First-principles data

| Formula | System | Method | Remark | Result |
|---|---|---|---|---|
| gas-phase oxidative-addition TS for MoBr4 + H2 → MoH2Br4 | singlet PES | ωB97X-D3(BJ) | - | breaking H–H bond length 2.55 Å; Mayer bond order of the breaking H-H bond 0.00; r(Mo–H) for the bond being formed 1.63 Å; forming-bond Mo-H Mayer BO 0.88 |
| the gas-phase oxidative addition Ir(acac)(cod) + H2 → IrH2(acac)(cod) | acac: acetylacetonate, cod: 1,5-cyclooctadiene | ωB97X-D3(BJ) | - | hydrogen–hydrogen distance for the ruptured bond in the reaction product 2.05 Å; Mayer bond index of the former H–H bond in the product 0.03; Ir-H distance (shorter new bond in the product) 1.57 Å; Ir-H Mayer bond order (shorter new bond in the product) 0.88; Ir-H distance (longer new bond in the product) 1.60 Å; Ir-H Mayer bond order (longer new bond in the product) 0.90 |
| transition state of the gas-phase addition MoO2(acac)2 + H2 → MoH(O)(acac)2(OH) | singlet path; acac: acetylacetonate | ωB97X-D3(BJ) | - | breaking H–H bond length 1.00 Å; Mayer bond order of the breaking H-H bond 0.41; r(Mo–H) for the bond being formed 1.88 Å; forming-bond Mo-H Mayer BO 0.51; r(H–O) for the bond being formed 1.28 Å; forming-bond H-O Mayer BO 0.35 |
| gas-phase reaction CH3CH2SH + SiH(NH2)3 → H2 + Si(NH2)3(SCH2CH3) | second reactant: a molecular model of a hydride on nitride; surface modeled: silicon nitride | ωB97X-D3(BJ) | - | H-H distance (new bond in the first product) 0.76 Å; H-H Mayer bond order (new bond in the first product) 1.00; newly formed Si–S bond distance in product 2 2.13 Å; Mayer bond order (MBO) of the newly formed Si–S bond in the second product 1.13; q_Hirshfeld(Si) in product 2 0.41 e |
| saddle point for the gas-phase SiHCl3 + HI → SiCl3I + H2 protonolysis reaction | singlet PES | ωB97X-D3(BJ) | - | length of the forming H–H bond 0.93 Å; Mayer bond order of the forming H-H bond 0.41 |
| transition state of the gas-phase protolysis WH2Cp2 + HI → WHCp2I + H2 | singlet PES | ωB97X-D3(BJ) | - | length of the forming H–H bond 0.78 Å; Mayer bond order of the forming H-H bond 0.79 |
| vapor-phase conversion of Pt(PF3)3 into PtH2(PF3)3 via H2 oxidative addition | - | ωB97X-D3(BJ) | the path may end in a higher isomer of the product | hydrogen–hydrogen distance for the ruptured bond in the reaction product 3.26 Å; Mayer bond index of the former H–H bond in the product 0.14; Pt-H distance (shorter new bond in the product) 1.63 Å; Pt-H Mayer bond order (shorter new bond in the product) 0.69; Pt-H distance (longer new bond in the product) 1.64 Å; Pt-H Mayer bond order (longer new bond in the product) 0.64 |
| the transition state of the gas-phase protolysis MoH2Cp2 + HI → MoHCp2I + H2 | singlet path | ωB97X-D3(BJ) | - | length of the forming H–H bond 0.78 Å; Mayer bond order of the forming H-H bond 0.79 |
| gas-phase oxidative-addition TS for RhCl(CO)2 + H2 → RhH2Cl(CO)2 | S = 0 pathway, step 2 of 2 | ωB97X-D3(BJ) | - | internuclear distance R(H-H) of the bond that undergoes scission 1.34 Å; MBO(H–H), bond broken by the reaction 0.19; r_Rh–H (bond formed during the reaction) 1.54 Å; MBO of the Rh–H bond that forms in the reaction 0.80 |
| saddle point for the gas-phase SiHCl3 + CH3OH → SiCl3OCH3 + H2 protonolysis reaction | singlet PES | ωB97X-D3(BJ) | - | length of the forming H–H bond 1.11 Å; Mayer bond order of the forming H-H bond 0.37 |
| gas-phase oxidative-addition TS for Ru(CO)3 + H2 → RuH2(CO)3 | S = 0 pathway, step 2 of 2 | ωB97X-D3(BJ) | - | internuclear distance R(H-H) of the bond that undergoes scission 0.83 Å; MBO(H–H), bond broken by the reaction 0.67; r_Ru–H (bond formed during the reaction) 1.81 Å; MBO of the Ru–H bond that forms in the reaction 0.28 |
| reactant complex (RC) of the protolysis AlH(CH3)2(g) + CH3OH(g) → Al(CH3O)(CH3)2(g) + H2(g) | total electron spin 0 | ωB97X-D3(BJ) | - | hydrogen–hydrogen distance for the bond formed by the reaction 2.64 Å; Mayer bond index for the H-H bond formed by the reaction 0.00 |
| abstraction reaction Si(OCH3)4 + H → Si(OCH2)(OCH3)3 + H2 in the gas phase | - | ωB97X-D3(BJ) | - | H–H bond distance (new bond, second product) 0.76 Å; Mayer bond order between the two newly bonded H atoms of the second product 1.00 |
| transition state for the gas-phase addition reaction RuOF4 + H2 → RuH(OH)F4 | singlet PES | ωB97X-D3(BJ) | spin-contaminated | breaking H–H bond length 1.08 Å; Mayer bond order of the breaking H-H bond 0.32; r(Ru–H) for the bond being formed 1.70 Å; forming-bond Ru-H Mayer BO 0.65; r(H–O) for the bond being formed 1.23 Å; forming-bond H-O Mayer BO 0.41 |
| vapor-phase conversion of PtCl2(CO) into PtH2Cl2(CO) via H2 oxidative addition | - | ωB97X-D3(BJ) | a species has a lower, rearranged form | hydrogen–hydrogen distance for the ruptured bond in the reaction product 1.95 Å; Mayer bond index of the former H–H bond in the product 0.04; Pt-H distance (shorter new bond in the product) 1.50 Å; Pt-H Mayer bond order (shorter new bond in the product) 0.93; Pt-H distance (longer new bond in the product) 1.54 Å; Pt-H Mayer bond order (longer new bond in the product) 0.84 |
| transition state of the gas-phase oxidative addition Ru(cymene) + H2 → RuH2(cymene) | triplet path, step 2 of 2; cymene: p-cymene | ωB97X-D3(BJ) | - | internuclear distance R(H-H) of the bond that undergoes scission 1.28 Å; MBO(H–H), bond broken by the reaction 0.24; r_Ru–H (bond formed during the reaction) 1.62 Å |
| the transition state of the gas-phase silylation MoH2Cp2 + SiH2Cl2 → MoH(SiHCl2)Cp2 + H2 | singlet path | ωB97X-D3(BJ) | - | length of the forming H–H bond 0.77 Å; Mayer bond order of the forming H-H bond 0.86 |
| an intermediate of the gas-phase oxidative addition Ru(cymene) + H2 → RuH2(cymene) | triplet, with both the old and the new bonds; cymene: p-cymene | ωB97X-D3(BJ) | - | internuclear distance R(H-H) of the bond that undergoes scission 0.89 Å; MBO(H–H), bond broken by the reaction 0.60; Ru–H distance for the shorter bond formed in the reaction 1.74 Å; Mayer bond order of the shorter Ru-H bond formed in the reaction 0.38; Ru-H distance, longer of the reaction's new bonds 1.75 Å; Mayer bond order of the longer Ru-H bond formed in the reaction 0.42 |
| gaseous H2 | name: hydrogen | ωB97X-D3(BJ) | - | H–H distance 0.744 Å |
| reactant complex of the gas-phase oxidative addition Ir(acac)(CO) + H2 → IrH2(acac)(CO) | singlet; acac: acetylacetonate | ωB97X-D3(BJ) | - | internuclear distance R(H-H) of the bond that undergoes scission 0.76 Å; MBO(H–H), bond broken by the reaction 0.96; Ir–H distance for the shorter bond formed in the reaction 2.98 Å; Mayer bond order of the shorter Ir-H bond formed in the reaction 0.04; Ir-H distance, longer of the reaction's new bonds 3.68 Å; Mayer bond order of the longer Ir-H bond formed in the reaction 0.03 |
| vapor-phase conversion of Ru(CO)3 into RuH2(CO)3 via H2 oxidative addition | - | ωB97X-D3(BJ) | - | hydrogen–hydrogen distance for the ruptured bond in the reaction product 2.20 Å; Mayer bond index of the former H–H bond in the product 0.00; Ru-H distance (shorter new bond in the product) 1.54 Å; Ru-H Mayer bond order (shorter new bond in the product) 0.90; Ru-H distance (longer new bond in the product) 1.65 Å; Ru-H Mayer bond order (longer new bond in the product) 0.78 |
| transition state of the gas-phase addition Ta((CH3)3CN)(N(CH3)2)3 + H2 → TaH((CH3)3CNH)(N(CH3)2)3 | singlet PES | ωB97X-D3(BJ) | - | breaking H–H bond length 1.11 Å; Mayer bond order of the breaking H-H bond 0.38; r(Ta–H) for the bond being formed 2.06 Å; forming-bond Ta-H Mayer BO 0.58; r(H–N) for the bond being formed 1.31 Å; forming-bond H-N Mayer BO 0.32 |
| an intermediate of the gas-phase oxidative addition IrCl(CO)2 + H2 → IrH2Cl(CO)2 | singlet, with both the old and the new bonds | ωB97X-D3(BJ) | - | internuclear distance R(H-H) of the bond that undergoes scission 0.84 Å; MBO(H–H), bond broken by the reaction 0.66; r_Ir–H (bond formed during the reaction) 1.79 Å; MBO of the Ir–H bond that forms in the reaction 0.31 |
| saddle point for the gas-phase SiH(CH3)3 + N2H4 → Si(CH3)3(NHNH2) + H2 protonolysis reaction | singlet PES | ωB97X-D3(BJ) | - | length of the forming H–H bond 1.24 Å; Mayer bond order of the forming H-H bond 0.39 |